Simulation summary

Crystal & Space group & Case & Functional & Calculated bandgap energy [eV] \\
\hline
In$_2$AlN$_3$ & Cmc2$_1$, #36 & at 20 GPa & GLLB-SC & 1.9 \\
CrTi$_3$ZrN$_5$ & I4mm, #107 & - & r2SCAN+rVV10 & 0.0 \\